First-principles data

- gas-phase reaction SiCl3(NEtMe) → SiHCl3 + MeN=CHMe: ωB97M(2)//PBE0-D3(BJ) (remark: not checked against measurements) single-step enthalpy barrier at 298 K 290.0 kJ/mol
- gas-phase reaction Hf(NMe2)3(OtBu) → Hf(NMe2)3(OH) + Me2C=CH2: r²SCAN-D4//PBE0-D3(BJ) (remark: not checked against measurements) single-step enthalpy barrier at 298 K 232.3 kJ/mol
- gas-phase reaction MoCpEt(CO)3 + H2 → MoCpH(CO)3 + C2H6: ωB97M-V//PBE0-D3(BJ) (remark: not checked against measurements; oxidative addition wasn't searched) enthalpy of activation at 298 K (one step, relative to separated reactants) 197.7 kJ/mol, GTS − ΣG(separated reactants) at 298 K and 1 bar, one step 228 kJ/mol, GTS − ΣG(separated reactants) at 500 K and 1 bar, one step 250 kJ/mol, GTS − ΣG(separated reactants) at 700 K and 1 bar, one step 273 kJ/mol
- protonolysis reaction NbBr5(g) + HI(g) → NbBr4I(g) + HBr(g): r²SCAN-D4//ωB97X-D3(BJ) (remark: the same calculation in ωB97M-V missed its lab check on activation energies) ΔH‡ (298 K, singlet path, vs. separated reactants) 13.5 kJ/mol
- bimolecular gas-phase abstraction step SiH3 + HfF4 → SiH3F + HfF3: r²SCAN-D4//ωB97X-D3(BJ) (remark: the same calculation in ωB97M-V missed its lab check on activation energies; the saddle lies below the separated products; strong spin-orbit coupling is left out) enthalpic barrier at 298 K from infinitely separated reactants along the doublet reaction path 31.6 kJ/mol
- gas-phase protolysis Pt(CH3)2(cod) + CH3OH → Pt(CH3O)(CH3)(cod) + CH4, cod: 1,5-cyclooctadiene: ωB97M-V//ωB97X-D3(BJ) (remark: this method missed its lab check on activation energies) ΔH‡ (298 K, singlet path, vs. separated reactants) 123.5 kJ/mol
- addition MoO2Br2(g) + N2H4(g) → MoO(NH2NH)(OH)Br2(g): r²SCAN-D4//ωB97X-D3(BJ) (remark: not checked against measurements) ΔH‡ (298 K, singlet path, vs. separated reactants) 38.7 kJ/mol
- vapor-phase ligand metathesis of SiH2Cl2 with Zn(C2H5)2 giving SiHCl2CH2CH3 and ZnH(C2H5): ωB97M-V//ωB97X-D3(BJ) (remark: not checked against measurements) ΔH‡ (298 K, singlet path, vs. separated reactants) 98.9 kJ/mol
- gas-phase reaction SiMe4 + H2S → SiMe3(SH) + CH4: PBE0-D3(BJ) (remark: not checked against measurements; the barrier from the reactants' complex may be much higher) enthalpy of activation at 298 K (one step, relative to separated reactants) 198.8 kJ/mol, entropy of the transition state relative to the separated reactants at 298 K and 1 bar, single step -137 J/(mol K)
- gas-phase reaction Nb(OEt)5 + H2 → NbH(OEt)4 + EtOH: ωB97M-V//PBE0-D3(BJ) (remark: not checked against measurements; the saddle lies below the separated products) enthalpy of activation at 298 K (one step, relative to separated reactants) 110.1 kJ/mol, GTS − ΣG(separated reactants) at 298 K and 1 bar, one step 148 kJ/mol, GTS − ΣG(separated reactants) at 500 K and 1 bar, one step 175 kJ/mol, GTS − ΣG(separated reactants) at 700 K and 1 bar, one step 203 kJ/mol
- gas-phase protolysis Ir(MeCp)(cod) + HCl → Ir(cod)Cl + MeCpH, MeCpH: 1-methylcyclopentadiene, cod: 1,5-cyclooctadiene: PBE0-D3(BJ)//ωB97X-D3(BJ) (remark: the same calculation in ωB97M-V missed its lab check on activation energies; the saddle lies below the separated products) ΔH‡ (298 K, singlet path, vs. separated reactants) 87.5 kJ/mol
- Hf(CH3O)3(HCHO) + H2 abstraction channel of the gas-phase H + Hf(CH3O)4 reaction: PBE0-D3(BJ)//ωB97X-D3(BJ) (remark: the same calculation in ωB97M-V missed its lab check on activation energies) enthalpic barrier at 298 K from infinitely separated reactants along the doublet reaction path 6.2 kJ/mol
- gas-phase reaction Rh(allyl)(C2H4)2 + H2 → RhH(C2H4)2 + propene: r²SCAN-D4//PBE0-D3(BJ) (remark: not checked against measurements; the saddle lies below the separated products; oxidative addition wasn't searched) enthalpy of activation at 298 K (one step, relative to separated reactants) 36.2 kJ/mol
- the gas-phase abstraction SiHCl3 + H → SiCl3 + H2: r²SCAN-D4//ωB97X-D3(BJ) (remark: the same calculation in ωB97M-V missed its lab check on activation energies) enthalpic barrier at 298 K from infinitely separated reactants along the doublet reaction path -12.3 kJ/mol
- gas-phase reaction CoCp2 → Co + [CH]1[CH][CH][CH]([CH]2[CH][CH][CH][CH]2)[CH]1: ωB97M(2)//PBE0-D3(BJ) (remark: the same calculation in ωB97M-V missed its lab check on main-group barriers; the saddle lies below the separated products; a ground state's spin is unsure; a bond opens before this saddle, over an unknown barrier; the products need a change of spin) single-step activation enthalpy at 298 K 316.9 kJ/mol
- gas-phase reaction BH2OH → BHO + H2: r²SCAN-D4//PBE0-D3(BJ) (remark: the same calculation in ωB97M-V missed its lab check on main-group barriers) single-step activation enthalpy at 298 K 216.0 kJ/mol
- gas-phase reaction SbH2Me → SbH + CH4: r²SCAN-D4//PBE0-D3(BJ) (remark: not checked against measurements; the products need a change of spin) single-step enthalpy barrier at 298 K 176.6 kJ/mol
- the gas-phase reaction ZnH(OiPr) → ZnH(OH) + propene: CCSD(T)//PBE0-D3(BJ) (remark: not checked against measurements) single-step enthalpy barrier at 298 K 258.1 kJ/mol
- the gas-phase protolysis SiCl(CH3)3 + HCOOH → SiCl(CH3)2(OCHO) + CH4: PW6B95-D3(BJ)//ωB97X-D3(BJ) (remark: the same calculation in ωB97M-V missed its lab check on activation energies) ΔH‡ (298 K, singlet path, vs. separated reactants) 146.0 kJ/mol
- the gas-phase reaction ZnCl(OEt) → ZnCl(OH) + C2H4: ωB97M(2)//PBE0-D3(BJ) (remark: not checked against measurements) single-step enthalpy barrier at 298 K 250.9 kJ/mol
- gas-phase reaction Ti(OtBu)4 + H2O → Ti(OH)(OtBu)3 + tBuOH: r²SCAN-D4//PBE0-D3(BJ) (remark: not checked against measurements; the saddle lies below the separated products; the barrier from the reactants' complex may be much higher) enthalpy of activation at 298 K (one step, relative to separated reactants) 14.0 kJ/mol
- gas-phase reaction SiH3(NEt2) → SiH(NEt2) + H2: CCSD(T)//PBE0-D3(BJ) (remark: the same calculation in ωB97M-V missed its lab check) single-step enthalpy barrier at 298 K 252.6 kJ/mol
- vapor-phase ligand metathesis of TaI5 with SiH2Cl2 giving TaClI4 and SiH2ClI: PBE0-D3(BJ)//ωB97X-D3(BJ) (remark: not checked against measurements) ΔH‡ (298 K, singlet path, vs. separated reactants) 57.0 kJ/mol
- gas-phase reaction Mo(O)Et4 → Mo(O)HEt3 + C2H4: r²SCAN-D4//ωB97M-V (remark: not checked against measurements) single-step enthalpy barrier at 298 K 91.3 kJ/mol
- oxidative addition reaction Ir(CH2CHCH2)(CO)3 + HCl → IrH(CH2CHCH2)Cl(CO)3 in the gas phase: PBE0-D3(BJ)//ωB97X-D3(BJ) (remark: the same calculation in ωB97M-V missed its lab check on activation energies) ΔH‡ (298 K, singlet path, vs. separated reactants) 95.0 kJ/mol
- vapor-phase ligand metathesis of MoO2Cl2 with SiH2Cl2 giving MoH(O)2Cl and SiHCl3: PBE0-D3(BJ)//ωB97X-D3(BJ) (remark: not checked against measurements) ΔH‡ (298 K, singlet path, vs. separated reactants) 90.7 kJ/mol
- addition WOF4(g) + CH3OH(g) → W(CH3O)(OH)F4(g): r²SCAN-D4//ωB97X-D3(BJ) (ωB97X-V for some structures) (remark: not checked against measurements) ΔH‡ (298 K, singlet path, vs. separated reactants) 25.8 kJ/mol
- the gas-phase reaction GeMe3(nPr) → GeHMe3 + propene: ωB97M(2)//PBE0-D3(BJ) (remark: not checked against measurements) single-step enthalpy barrier at 298 K 381.6 kJ/mol
- gas-phase reaction Ge(OEt)4 + HF → GeF(OEt)3 + EtOH: ωB97M-V//PBE0-D3(BJ) (remark: not checked against measurements; the barrier from the reactants' complex may be much higher) enthalpy of activation at 298 K (one step, relative to separated reactants) 20.5 kJ/mol, GTS − ΣG(separated reactants) at 298 K and 1 bar, one step 63 kJ/mol, GTS − ΣG(separated reactants) at 500 K and 1 bar, one step 93 kJ/mol, GTS − ΣG(separated reactants) at 700 K and 1 bar, one step 122 kJ/mol
- gas-phase reaction CoCp(CO)2 + SiCl(OSiH3)3 → CoCl(CO)2 + Si(OSiH3)3(cyclo[CHCHCHCHCH]), second reactant: a molecular model of a chloride; surface modeled: silica: PBE0-D3(BJ)//ωB97X-D3(BJ) (remark: not checked against measurements) ΔH‡ (298 K, triplet path, vs. separated reactants) 133.7 kJ/mol
- the gas-phase ligand exchange IrF6 + AlCl3 → IrClF5 + AlCl2F: ωB97M-V//ωB97X-D3(BJ) (remark: not checked against measurements; strong spin-orbit coupling is left out) 298 K activation enthalpy along the spin-quartet route from the free reactants 16.5 kJ/mol
- gas-phase reaction SiPh(OMe)3 + HF → SiPhF(OMe)2 + MeOH: ωB97M(2)//PBE0-D3(BJ) (remark: not checked against measurements; the barrier from the reactants' complex may be much higher) enthalpy of activation at 298 K (one step, relative to separated reactants) 50.4 kJ/mol